First-principles data

Within DFT-r2SCAN, Hf substituting for Lu in M'-LuTaO4 (P2/c) (1 in 4) is found to have a lattice constant a of 5.044 Å, a lattice constant b of 5.336 Å, a lattice constant c of 5.221 Å, a mean distance from the doped site to its 8 nearest neighbours of 2.214 Å and a change in volume per atom of -2.015 %.
Within DFT-r2SCAN, Ga6Al2AsSb7 (P3m1) is found to have a lattice constant a of 4.296 Å and a lattice constant c of 28.29 Å.
Cu substituting for Ag in AgP3O8 (C2/m) (1 in 4) was studied in DFT-HSE06, where its lattice constant a equals 7.732 Å, its lattice constant b equals 4.813 Å, its lattice constant c equals 8.334 Å, its mean distance from the doped site to its 2 nearest neighbours equals 1.933 Å and its change in volume per atom equals 0.342 %.
Within DFT-PBEsol, RhNiCu₂ (#119) is found to have a lattice constant a of 3.634 Å, a lattice constant c of 7.119 Å, a density of 10.20 g/cm³, a mean distance to the nearest neighbour of 2.543 Å and a shortest distance between two atoms of 2.543 Å.
Au2Si (Fm-3m) was studied in DFT-r2SCAN, where its lattice constant a equals 5.988 Å.
Within r²SCAN+D3(BJ), In2Sb2SeTe5 (Cm) is found to have a lattice constant a of 7.316 Å, a lattice constant b of 4.224 Å and a lattice constant c of 20.27 Å.
Within DFT-HSE06, Ba2SrAl2As4 (C2/m) is found to have a lattice constant a of 16.40 Å, a lattice constant b of 4.187 Å, a lattice constant c of 7.955 Å, a density of 4.665 g/cm³, a mean distance to the nearest neighbour of 2.715 Å and a β of the conventional cell of 111.1 °.
MgPd₄Zn₂Ga (#123) was studied in DFT-r2SCAN, where its lattice constant a equals 4.073 Å and its lattice constant c equals 6.969 Å.
Within DFT-r2SCAN, Ge at the C position (next to 4 W) in W₂TiSiC₄ (#156) (sublattice concentration 1/16) is found to have a lattice constant a of 3.237 Å, a lattice constant c of 11.18 Å, a mean distance from the doped site to its 4 nearest neighbours of 2.491 Å and a change in volume per atom of 3.636 %.
Within DFT-r2SCAN, ordered Sn₀.₅Si₁.₅GeC (#42) is found to have a lattice constant a of 6.433 Å, a lattice constant b of 7.680 Å, a lattice constant c of 10.62 Å, a density of 4.711 g/cm³, a mean distance to the nearest neighbour of 2.082 Å and a shortest distance between two atoms of 1.893 Å.
SnGe₅Si₈ (#160) was studied in DFT-r2SCAN, where its lattice constant a equals 3.953 Å and its lattice constant c equals 68.07 Å.
Within DFT-r2SCAN, Pb at the Sc position (site 3 of 3) in Sc₃InAl₃N₇ (#8) (sublattice concentration 1/9) (remark: doubtful: the cells may differ in a second way, such as a distortion that only some of them made, so their differences needn't come from the stated change) is found to have a lattice constant a of 9.592 Å, a lattice constant b of 4.553 Å, a lattice constant c of 6.878 Å, a mean distance from the doped site to its 6 nearest neighbours of 2.393 Å and a change in volume per atom of 3.246 %.
InGa₂N₂As (#44) was studied in DFT-r2SCAN, where its lattice constant a equals 3.489 Å, its lattice constant b equals 3.629 Å, its lattice constant c equals 15.13 Å, its density equals 6.193 g/cm³, its mean distance to the nearest neighbour equals 2.103 Å and its shortest distance between two atoms equals 2.001 Å.
Ga at the Pd position in CsCl-type PdAl (sublattice concentration 1/16) was studied in DFT-r2SCAN, where its lattice constant a equals 3.057 Å, its mean distance from the doped site to its 8 nearest neighbours equals 2.707 Å and its change in volume per atom equals 0.517 %.
Within DFT-PBEsol, a (001) film of KMnO4 (about 11 Å thick) is found to have a lattice constant a of 5.697 Å, a lattice constant b of 9.046 Å, a mean distance to the nearest neighbour of 1.789 Å and a height between the outermost atoms of 10.46 Å.
Within DFT-r2SCAN, Sc4IrCu2In (R-3m) is found to have a lattice constant a of 4.686 Å and a lattice constant c of 23.04 Å.
As at the Si position (site 3 of 4) in Ge₅Si₂ (#8) (sublattice concentration 1/12) was studied in DFT-r2SCAN, where its lattice constant a equals 6.882 Å, its lattice constant b equals 3.973 Å, its lattice constant c equals 22.70 Å, its mean distance from the doped site to its 4 nearest neighbours equals 2.490 Å and its change in volume per atom equals 0.437 %.
Within DFT-r2SCAN, Ti₂MoC₃ (#62) is found to have a lattice constant a of 6.126 Å, a lattice constant b of 4.331 Å, a lattice constant c of 9.180 Å, a density of 6.210 g/cm³, a mean distance to the nearest neighbour of 2.123 Å and a shortest distance between two atoms of 2.082 Å.
Within DFT-r2SCAN, Ga at the In position in InSbSnS (#160) (sublattice concentration 1/8) is found to have a lattice constant a of 4.781 Å, a lattice constant c of 18.46 Å, a mean distance from the doped site to its 4 nearest neighbours of 2.656 Å and a change in volume per atom of -1.349 %.
Within DFT-r2SCAN, an isolated sheet of Bi₂S₂Se is found to have a lattice constant a of 4.078 Å and a height between the outermost atoms of 6.762 Å.
Within DFT-r2SCAN, As substituting for Si (site 3 of 3) in Ge5Si3C6 (Cm) (1 in 9) is found to have a lattice constant a of 5.602 Å, a lattice constant b of 3.235 Å, a lattice constant c of 19.85 Å, a mean distance from the doped site to its 3 nearest neighbours of 2.116 Å and a change in volume per atom of 0.998 %.
InGa6As7 (Imm2) was studied in DFT-r2SCAN, where its lattice constant a equals 4.049 Å, its lattice constant b equals 28.37 Å and its lattice constant c equals 5.728 Å.
In experiments on EuAg5 (P6/mmm), a = 5.62, c = 4.644 Å (CaCu5 type, powder). Within DFT-PBEsol, EuAg5 (P6/mmm) is found to have a lattice constant a of 5.549 Å and a lattice constant c of 4.580 Å.
Te at the Se position (next to 3 Ag, 1 Bi and 2 Sb) in Ag₂BiSbSe₄ (#74) (sublattice concentration 1/16) was studied in DFT-r2SCAN, where its lattice constant a equals 8.242 Å, its lattice constant b equals 8.272 Å, its lattice constant c equals 11.60 Å, its mean distance from the doped site to its 6 nearest neighbours equals 2.988 Å and its change in volume per atom equals 1.215 %.